Computed values

crystal, space group, case, method, remark, result
Na-Ba-Bi compound NaBaBi, P31m, "neutral sodium interstitial (Na_i), 27 atoms/cell", HSEsol, doubtful, total spin magnetic moment of the cell 1 Bohr magnetons
zinc-blende AlAs, F-43m, "neutral Al vacancy, 32-atom cell", LAK, -, total spin magnetic moment of the cell 3.002 Bohr magnetons; maximum site-projected spin moment 0.293 Bohr magnetons